Q: What does r2SCAN+rVV10 give for interstitial Ag in rhombohedral Bi2Se3 (space group R-3m)?
A: The Bader charge of the Ag atom (defect charge +1) is 0.39 e.